Calculated properties

compound; symmetry; case; theory; remark; VBM depth below vacuum [eV]
cubic indium mononitride; -; (110) surface plane, 10.6 Å thick layer; DFT-PBEsol; -; 5.25
ordered Ge₀.₅Si₀.₅O₂; No. 7; (010) surface plane, 15.3 Å thick layer; DFT-PBEsol; -; 6.76
CuPt-ordered Ga2PAs; R3m; (11-20) surface, 3.9 Å film; DFT (LDA); -; 5.52
W₂MoS₅Se; -; S-site Br (Br_S) (site 4 of 5) in a sheet, site fraction 1/15; WC; doubtful; 4.58